Computed values

optPBE-vdW run on SrCa2TeO6 (R-3) (remark: doubtful) finished: hole conductivity effective mass (directional harmonic mean) = 2.888 m_0
PBEsol run on ordered In0.25Al0.75As0.25P0.75 (R3m) (remark: doubtful) finished: c-axis κ_lat at room temperature = 14.37 W m-1 K-1
LDA (VWN) run on MnIrPtAu (Pmmm) finished: DOS near EF (about ±0.4 eV) = 0.922 states/eV per atom, largest atomic spin magnetic moment = 3.577 Bohr magnetons
PBEsol run on Na2SiSeO6 (R3) (remark: doubtful) finished: hole conductivity effective mass (directional harmonic mean) = 7.346 m_0
r²SCAN+SOC run on SrZn2AgGa (I4mm) finished: DOS near EF (about ±0.2 eV) = 0.452 states/eV per atom
TASK run on Na2SnTeO6 (R3) finished: electron effective mass = 0.58 m_0
vdW-DF-cx run on Rh7In (Fm-3m) finished: minimum optical phonon frequency ω_min at the Γ point (imaginary modes negative) = 104.5 cm-1
r2SCAN run on Ti2InN (R3m) finished: ρ = 6.514 g cm⁻³, mean NN distance = 2.313 angstrom, unit-cell edge length a = 3.060 angstrom, lattice constant c = 21.18 angstrom, In-site bond length averaged over the 12 nearest neighbours = 3.022 angstrom [expt.: Ti2InN (P63/mmc): density 6.54 g/cm³ (theoretical density from lattice parameters)]
LDA run on SrPb4S5 (Immm) finished: atomic volume = 25.3 Å³/atom
PBEsol run on LaAuZnGa2 (I-4m2) finished: resistivity–mean free path product in the basal plane = 15.45 10⁻¹⁶ Ω m², out-of-plane (c-axis) ρλ product = 11.51 10⁻¹⁶ Ω m², Poisson's ratio (Hill) = 0.303, longitudinal sound speed in the polycrystalline material = 4.059 km s⁻¹, speed of sound (shear waves, polycrystal) = 2.159 km s⁻¹, Debye temperature from elastic constants = 266.2 K
r²SCAN+D3(BJ) run on In6S2Se2Te5 (C2/m) finished: minimum optical phonon frequency ω_min at the Γ point (imaginary modes negative) = -63.39 cm-1
r2SCAN run on ordered ScTe0.5S0.5 (P63/mmc), cell parameters taken from Y2TeS finished: DOS near EF (about ±0.2 eV) = 0.466 states/eV per atom
r2SCAN run on ordered RhCd0.5Hg1.5 (Cmmm), uniaxially strained by +3% along [010], zero transverse strain finished: DOS near EF (about ±0.2 eV) = 0.372 states/eV per atom, E(ε) − E(0) = 6.806 meV/atom, uniaxial tensile stress (negative in compression) = 3.853 GPa
r2SCAN run on ordered ZrNbSn0.25Ge0.75 (Amm2) finished: ρ = 7.692 g cm⁻³, mean NN distance = 2.795 angstrom, unit-cell edge length a = 5.539 angstrom, unit-cell parameter b = 5.537 angstrom, lattice constant c = 15.11 angstrom, avg. distance from Sn to its 9 NNs = 2.865 angstrom
r2SCAN run on Sc6InYN8 (R3m) finished: minimum optical phonon frequency ω_min at the Γ point (imaginary modes negative) = 73.11 cm-1, lattice thermal conductivity at room temperature, averaged over x, y and z = 12.47 W m-1 K-1, in-plane (⊥ c) lattice thermal conductivity at room temperature = 14.09 W m-1 K-1, c-axis κ_lat at room temperature = 9.224 W m-1 K-1, average κL at room temperature (isotopically pure) = 12.47 W m-1 K-1
PBEsol run on Y2BiSbSe6 (Pm) finished: minimum optical phonon frequency ω_min at the Γ point (imaginary modes negative) = 47.03 cm-1